DFT results

Hf2 S6 Ti1, isolated sheet; DFT (PBEsol); ionization potential 6.12 eV
Ag, (001)-oriented surface, t_film = 4.0 Å; DFT (PBE); work function 4.27 eV [measured: work function = 4.64 eV (fcc, single crystal, (001) face)]
HfWO4 in Pc; r2SCAN meta-GGA; lattice constant a 5.024 Å; lattice constant b 5.043 Å; lattice constant c 5.298 Å
C1 Ge2 Si3 in P3m1, #156, (11-20)-oriented surface, t_film = 3.6 Å; DFT (PBEsol); ionization potential 4.94 eV